Bi₃SbTe₆, freestanding sheet, uniaxial Δa/a0 = -2.4%, with a the shortest lattice vector
functional: PBE
in-plane transverse strain: 0.586 %